## monoclinic K₄BaSnSe₂Te₂ (#6)
r²SCAN+rVV10+SOC results
effective mass of electrons: 0.73 m_0